Calculations on the gas-phase reaction PdCp(allyl) + H2O → PdCp(OH) + propene with r2SCAN-D4//PBE0-D3(BJ) (remark: not checked against measurements; a ground state's spin is unsure) yield a ΔH_rxn at 298 K of 146.2 kJ mol⁻¹.
With HSE06 on r2SCAN geometries, we obtain for an O atom (bonded to 3 Ga; 2.77 Å from the defect) at an O vacancy holding one H (charge +1; as H on metal; the missing O was bonded to 1 In and 2 Ga; nearest metals Ga at 1.9 Å, In at 2.5 Å, Ga at 2.9 Å, Ga at 2.9 Å and Ga at 3.3 Å) in amorphous In-Ga-Zn-O (In:Ga:Zn = 1:4:1) (remark: such values missed their lab check; a learned potential made the glass) a ¹⁷O quadrupolar coupling constant C_Q of 5.65 MHz.
With DFT-LDA, we obtain for wurtzite AlN with Zn on 16.7% of the cation sites and Hf on 16.7% of the cation sites ((0001) film at -2% biaxial strain, one quasi-random Al32Zn8Hf8N48 cell, single domain) (remark: not checked against measurements) a piezoelectric stress constant e33 of 1.81 C/m², a piezoelectric stress constant e31 of -0.76 C/m², a piezoelectric stress constant e15 of -0.50 C/m² and an e31,f piezoelectric coefficient of a substrate-clamped film of -1.56 C/m².
With r2SCAN+rVV10, we obtain for MeOH adsorbed on Mo(110), with half a layer of O in threefold hollows (2×1) (coverage 0.89 per nm², intact) (remark: not checked against measurements) an E_ads (negative for stable adsorption) of -1.02 eV.
With optB88-vdW//r2SCAN+rVV10, we obtain for an inhibitor layer of chlorotrimethylsilane (bound by SiMe3Cl + H* → SiC3H9* + HCl) on amorphous HfO2 with 6.7 OH per nm² (1.19 nm² cell) (remark: r2SCAN+rVV10 missed its lab check on layers' densities and losses; one patch of a glass that a learned potential made) a saturation coverage θ_sat (filled until no sites remain or further molecules gain over 0.5 eV less than the first) of 3.3 molecules per nm².
With ωB97X-D3(BJ), we obtain for gaseous SnF4(AsH3)⁺ (doublet, in loosely held pieces, cation of: (arsine)tetrafluorotin) a zero-point vibrational energy (ZPVE) of 0.867 eV.
Calculations on an O atom (in C6O6W; bonded to C; 5.4 Å above the adsorbate-free surface's top heavy atom) of reacted W(CO)6 (inserted into a surface Si-N bond) on amorphous Si3N4 with 4.3 NH2 and 4.3 NH per nm² (coverage 0.86 per nm²) with HSE06 ΔSCF on r2SCAN+rVV10 geometries (remark: its lab check passed, but had no case like this; one small patch, and a learned potential made the glass; the surface is metastable, as it has a lower form; other products may be lower) yield an O 1s core-level binding energy (CLBE, from the surface's pre-adsorption vacuum level, aligned to one measured peak) of 536.29 eV.
Calculations on the dissociation of adsorbed MoO(NH3)(OH) into adsorbed MoO2(NH3) and H on Mo/N-terminated β-Mo2N(001) with r2SCAN+rVV10//rev-vdW-DF2 (remark: the same calculation in rev-vdW-DF2 missed its lab check) yield an intrinsic activation energy of the surface step, from the adsorbed reactant of 0.86 eV.